At the GGA-PBEsol level, PbTi2ZrO6 [P4/mmm, #123] shows a N(E) within ~0.2 eV of E_F of 0.530 states/eV per atom, a spin polarisation in the vicinity of the Fermi level of 34.94 % and a max. atomic spin moment m_s of 0.505 Bohr magnetons.
According to LDA, Fe3CoS2Se2 [Pm, #6] (uniaxially strained by -3% along [100], zero transverse strain) has a N(E) within ~0.2 eV of E_F of 0.756 states/eV per atom.
At the GGA-PBEsol level, VWN2 [Imm2] (+2.4% uniaxial strain along [001], other dimensions held) shows a N(E) within ~0.2 eV of E_F of 0.542 states/eV per atom and an average Fermi velocity of 3.708 10⁵ m/s.
At the rev-vdW-DF2 level, 1T-NbTe2 [P-3m1, #164] shows a N(E) within ~0.2 eV of E_F of 0.713 states/eV per atom, an average Fermi velocity of 4.157 10⁵ m/s, a Voigt–Reuss–Hill shear modulus of 24.46 GPa, an E_VRH of 60.12 GPa, a C11 of 104.5 GPa and a C12 of 24.49 GPa.
At the r²SCAN level, SrCaNb2O6 [Imm2, #44] shows a N(E) within ~0.2 eV of E_F of 0.291 states/eV per atom.
According to GGA-PBE, CuIn4 [Ccce, #68] has a N(E) within ~0.2 eV of E_F of 0.387 states/eV per atom.
At the LDA level, rocksalt VC (P = 6 GPa) shows a N(E) within ~0.2 eV of E_F of 0.527 states/eV per atom and an average Fermi velocity of 4.899 10⁵ m/s.
According to GGA-PBEsol, AuHgPbSb2 [Cm] has a N(E) within ~0.2 eV of E_F of 0.391 states/eV per atom.
At the GGA-PBE level, gamma-TiCu shows a N(E) within ~0.2 eV of E_F of 0.618 states/eV per atom, an average Fermi velocity of 3.670 10⁵ m/s and a total energy with respect to the CuPt structure type of -248.5 meV atom⁻¹.
At the GGA-PBEsol level, AgSn2Sb2 [P-3m1, #164] (P = 2 GPa) shows a N(E) within ~0.2 eV of E_F of 0.479 states/eV per atom.
At the GGA-PBEsol level, LiNbO3-type MnSnO3 ((0001) plane strained biaxially by -1%) (remark: doubtful) shows a N(E) within ~0.2 eV of E_F of 0.095 states/eV per atom.
At the GGA-PBE level, TaNbC2 [R-3m, #166] shows a N(E) within ~0.2 eV of E_F of 0.339 states/eV per atom and an average Fermi velocity of 7.181 10⁵ m/s.
At the rSCAN level, PdAuSn2 [P-3m1] (+1.5% uniaxial strain along [0001], other dimensions held) shows a N(E) within ~0.2 eV of E_F of 0.352 states/eV per atom and an average Fermi velocity of 9.563 10⁵ m/s.
In experiments on Si (Fd-3m), the shear modulus is 66.6 GPa (isotropic aggregate from single-crystal data) and the Young's modulus is 162 GPa. According to GGA-PBE, β-tin Si [I41/amd] has a N(E) within ~0.2 eV of E_F of 0.365 states/eV per atom, an average Fermi velocity of 12.55 10⁵ m/s, a Voigt–Reuss–Hill shear modulus of 55.91 GPa, an E_VRH of 143.1 GPa and a total-energy difference E − E_R-3 of 129.6 meV atom⁻¹.
At the GGA-PBE level, heazlewoodite-type Ni3Se2 ((0001) plane strained biaxially by -1.5%) shows a N(E) within ~0.2 eV of E_F of 0.432 states/eV per atom, a total energy per atom referenced to zero strain of 5.450 meV atom⁻¹ and an average in-plane stress (tensile positive) of -3.769 GPa.
At the optB88-vdW level, Si5C4Ge [Imm2, #44] shows a N(E) within ~0.2 eV of E_F of 0.081 states/eV per atom.
At the GGA-PBEsol level, β-NiGa ((110) plane strained biaxially by -2%) shows a N(E) within ~0.2 eV of E_F of 0.415 states/eV per atom, an average Fermi velocity of 7.394 10⁵ m/s, a total energy per atom referenced to zero strain of 9.641 meV atom⁻¹ and an average in-plane stress (tensile positive) of -6.572 GPa.
At the WC level, LiAg2Sn [Fm-3m, #225] (using the LiPd2Sn cell parameters) shows a N(E) within ~0.2 eV of E_F of 0.202 states/eV per atom and an average Fermi velocity of 13.22 10⁵ m/s.
According to LDA, NbPI [P-6m2, #187] (+1.5% biaxial (0001) strain at constant perpendicular cell length) has a N(E) within ~0.2 eV of E_F of 1.107 states/eV per atom.
At the LDA level, PbSiCSn [R3m, #160] (P = 3 GPa) shows a N(E) within ~0.2 eV of E_F of 0.325 states/eV per atom.
According to GGA-PBE, NiSi [Pmmn, #59] (uniaxial strain ∥ [010]: +1.5%) has a N(E) within ~0.2 eV of E_F of 0.272 states/eV per atom and an average Fermi velocity of 5.765 10⁵ m/s.
According to GGA-PBE, MoSb2 [Pnnm] has a N(E) within ~0.2 eV of E_F of 0.795 states/eV per atom.
According to GGA-PBE, PdPtSbBi [P3m1, #156] (sheared by +1.8% between the [11-20] and [0001] axes) has a N(E) within ~0.2 eV of E_F of 0.555 states/eV per atom, an average Fermi velocity of 6.989 10⁵ m/s, a total energy per atom referenced to zero strain of 0.665 meV atom⁻¹ and a shear stress τ of 0.521 GPa.
At the revPBE level, Ti2NbTa2C5 [R3m, #160] ((10-10) plane strained biaxially by +1%) shows a N(E) within ~0.2 eV of E_F of 0.311 states/eV per atom.
According to GGA-PBE, Mo2N [I41/amd] has a N(E) within ~0.2 eV of E_F of 0.715 states/eV per atom.
According to GGA-PBEsol, CNb2 [P-3m1, #164] has a N(E) within ~0.2 eV of E_F of 0.480 states/eV per atom, an average Fermi velocity of 3.091 10⁵ m/s, a Voigt–Reuss–Hill shear modulus of 57.57 GPa, an E_VRH of 159.6 GPa, a C11 of 429.2 GPa and a C12 of 153.0 GPa.
According to rev-vdW-DF2, FeTaS4 [P-6m2, #187] ((0001) plane strained biaxially by +4.5%) has a N(E) within ~0.2 eV of E_F of 0.738 states/eV per atom, a spin polarisation in the vicinity of the Fermi level of -22.79 %, a max. atomic spin moment m_s of 1.689 Bohr magnetons, a total energy per atom referenced to zero strain of 42.26 meV atom⁻¹ and an average in-plane stress (tensile positive) of 7.755 GPa.
According to LDA, TiRuSb [F-43m] (on the lattice of TiNiSb) has a N(E) within ~0.2 eV of E_F of 1.331 states/eV per atom and an average Fermi velocity of 2.546 10⁵ m/s.
According to GGA-PBE, PtPd2NiSi4 [Pm, #6] ((001) plane strained biaxially by +0.75%) has a N(E) within ~0.2 eV of E_F of 0.293 states/eV per atom, a total energy per atom referenced to zero strain of 1.041 meV atom⁻¹ and an average in-plane stress (tensile positive) of 1.603 GPa.
According to rSCAN, ZrWSe5 [I4mm, #107] has a N(E) within ~0.2 eV of E_F of 0.539 states/eV per atom.
At the r²SCAN level, delta′-Ti2N ((001) plane strained biaxially by +1.5%) shows a N(E) within ~0.2 eV of E_F of 0.466 states/eV per atom.
According to TPSS, Hf4ZrCN4 [R3m] has a N(E) within ~0.2 eV of E_F of 0.309 states/eV per atom.